Q: What does HSE06 give for ZnPrSbO (space group P4/nmm, no. 129)?
A: The BTE-calculated a-axis lattice thermal conductivity κ<sub>L</sub> at T = 300 K at the HSE06 level is 4.20 W m-1 K-1, the κ<sub>L</sub> along b at 300 K (BTE, HSE06) is 4.20 W m-1 K-1, the κ<sub>L</sub> along c at 300 K (HSE06, phonon BTE) is 1.87 W m-1 K-1, the κ-weighted median phonon MFP (HSE06, BTE, 300 K) is 11.6 nm, the isotropic average of κ<sub>l</sub> at 300 K in the absence of isotopic disorder (HSE06 Boltzmann transport calculation) is 3.44 W m-1 K-1 and the 4ph share of the total scattering rate of heat-carrying phonons at 300 K (HSE06 phonon BTE) is 10.1 %.

Q: What does r²SCAN give for Sc3FeAl3Ge2 (space group P-62m)?
A: The bulk modulus K is 103 GPa.

Task: estimate the ensemble Monte Carlo (on r2SCAN's valleys corrected by HSE06) result for calcium orthostannate (space group Pbam, no. 55).
Answer: relative decrease in electron velocity between the peak-velocity field and twice that field 26 %, electron v<sub>d</sub>,max 2.21 10⁷ cm/s, field required for 90% of maximum electron velocity 430 kV/cm, longitudinal electron mobility (∥ E, Monte Carlo) 160 cm2/V·s, electric field at peak electron drift velocity 590 kV/cm and electron ⟨E⟩ at 300 kV/cm 0.092 eV

Task: estimate the r²SCAN result for RuLaGe<sub>2</sub> (space group P2<sub>1</sub>/m, no. 11).
Answer: enthalpy of formation -0.74 eV per atom

Q: What does Boltzmann equation in r2SCAN+rVV10 give for CaAs<sub>2</sub>P (space group P-1, no. 2) (temperature: 300)?
A: The average phonon linewidth-to-frequency ratio at 300 K from the Boltzmann transport equation with r2SCAN is 1.91 % and the Wigner coherence term as a fraction of the total lattice thermal conductivity at 300 K (r2SCAN, Boltzmann transport) is 3.77 %.

Task: estimate the r²SCAN result for Pb<sub>2</sub>Ag<sub>3</sub>Cl<sub>7</sub> (space group Cmc2<sub>1</sub>, no. 36).
Answer: ε<sub>∞</sub> (r2SCAN) 4.47

Q: What does r2SCAN+DMFT at 600 K with no U on the anions give for Ti<sub>5</sub>ZrN<sub>4</sub> (space group C2/m, no. 12)?
A: The DMFT optical conductivity integrated up to 0.5 eV, normalized to the band-structure value is 97 %, the light transmittance τ<sub>v</sub> (10 nm film, DMFT) is 26.6 %, the solar absorptance α<sub>s</sub> of the smooth metallic surface (DMFT) is 42 %, the optical absorption coefficient α at λ = 633 nm (DMFT) is 65.1 per μm, the DMFT-calculated reflectivity R at λ = 633 nm is 56 % and the theoretical paramagnetic-state gap in the dynamical mean-field theory calculation of optical properties is 0.0 eV.

Task: estimate the Boltzmann equation in the hybrid HSE06 result for HgBeTe2 (space group I-42d).
Answer: coherence (tunnelling) conductivity normalised to total κ<sub>L</sub> at 300 K (HSE06 + BTE) 3.00 %, max-to-min anisotropy ratio of the phonon thermal conductivity at 300 K from HSE06 BTE calculations 1.09, lowest principal lattice thermal conductivity (LTC) at 300 K from an HSE06 phonon BTE calculation 2.19 W m-1 K-1, mean relative phonon linewidth at 300 K (BTE, HSE06) 1.90 % and κ<sub>l</sub>,avg (HSE06, T = 300 K) 2.3 W m-1 K-1

Q: What does r²SCAN give for Cd<sub>2</sub>Pt<sub>3</sub> (space group I4/mmm, no. 139)?
A: The bulk modulus K is 178 GPa.

Task: estimate the r²SCAN result for AlIn<sub>3</sub>As<sub>4</sub>(100) (space group P-43m, no. 215).
Answer: specific surface energy 0.80 J/m^2

Task: estimate the HSE06 result for BaTa<sub>2</sub>O<sub>11</sub>P<sub>2</sub> (space group R-3c, no. 167).
Answer: net magnetization 0.00 μB/atom

Q: What does r2SCAN, harmonic give for C14 Laves phase KAu2 (space group P63/mmc)?
A: The RMS displacement of Au along one axis at 298 K (r2SCAN) is 0.109 angstrom.

Task: estimate the r²SCAN result for CuBSeS (space group Cc, no. 9).
Answer: theoretical electronic band gap 1.65 eV

Q: What does Boltzmann equation in PET-OMat, on a structure that the potential relaxed and DFT didn't give for TiCr<sub>2</sub>Li<sub>2</sub>O<sub>6</sub> (space group C2/m, no. 12) (temperature: 300)?
A: The directionally averaged lattice contribution to the thermal conductivity at 300 K (MLFF + BTE) is 5.47 W m-1 K-1, the κ<sub>ph</sub> at 300 K along the most thermally conductive direction, from the BTE using a machine learning potential (MLP) is 8.20 W m-1 K-1, the κ<sub>L</sub> along the lowest-κ direction at 300 K (MLIP, BTE) is 1.63 W m-1 K-1, the max/min LTC anisotropy at 300 K (MLIP-BTE) is 5.03, the mean phonon thermal conductivity κ<sub>ph</sub> at 300 K for isotopically pure material (Boltzmann transport, machine-learned force field) is 5.49 W m-1 K-1 and the mode-averaged relative phonon linewidth ⟨Γ/ω⟩ (MLFF + BTE, 300 K) is 7.17 %.

Q: What does r2SCAN+rVV10 give for alpha-Zn2V2O7 (space group C2/c)?
A: The shear modulus μ is 32 GPa and the modulus of elasticity in tension is 81 GPa.

Task: estimate the r2SCAN+D4 result for yttrium(III) telluride (space group Fddd, no. 70).
Answer: mean atomic volume 34.9 Å³/atom

Task: estimate the r2SCANh result for CdSr<sub>3</sub>O<sub>4</sub> (space group Pm-3m, no. 221).
Answer: theoretical electronic band gap 1.85 eV

Q: What does r2SCAN+rVV10 give for AuSb(311) (space group Fm-3m, no. 225)?
A: The specific surface energy is 0.83 J/m^2.

Q: What does phonons alone in r2SCAN, at 300 K give for Ag<sub>3</sub>O (space group P-31m, no. 162)?
A: The electron mean free path λ at 300 K (r2SCAN) is 13.0 nm.

Q: What does r2SCAN+rVV10 give for chalcopyrite SnMgAs<sub>2</sub>(110) (space group I-42d, no. 122)?
A: The specific surface energy is 0.77 J/m^2.

Q: What does linear response in r2SCAN give for B27-titanium monoboride?
A: The λ is 0.29.

Task: estimate the r²SCAN result for GeSe<sub>2</sub>O<sub>6</sub> (space group P2<sub>1</sub>/c, no. 14).
Answer: crystallographic density D<sub>x</sub> 4.26 g/cc, energy above the convex hull of competing phases -48 meV per atom and atomisation energy per atom 4.01 eV per atom
Experimentally, it has a density of 4.336 g/cm³ (α, monoclinic, single crystal, X-ray density from lattice parameters).

Q: What does Boltzmann equation in PET-MAD, on a structure that the potential relaxed and DFT didn't give for Hf<sub>2</sub>ThN<sub>4</sub> (space group Cmcm, no. 63) (temperature: 300)?
A: The directionally averaged lattice contribution to the thermal conductivity at 300 K (MLFF + BTE) is 7.49 W m-1 K-1, the κ<sub>ph</sub> at 300 K along the most thermally conductive direction, from the BTE using a machine learning potential (MLP) is 9.71 W m-1 K-1, the κ<sub>L</sub> along the lowest-κ direction at 300 K (MLIP, BTE) is 5.91 W m-1 K-1, the max/min LTC anisotropy at 300 K (MLIP-BTE) is 1.64, the mean phonon thermal conductivity κ<sub>ph</sub> at 300 K for isotopically pure material (Boltzmann transport, machine-learned force field) is 7.51 W m-1 K-1 and the mode-averaged relative phonon linewidth ⟨Γ/ω⟩ (MLFF + BTE, 300 K) is 2.31 %.

Task: estimate the r2SCAN+rVV10 result for Y<sub>3</sub>As<sub>2</sub>Te (space group P-3m1, no. 164).
Answer: shear modulus μ 52 GPa and modulus of elasticity in tension 127 GPa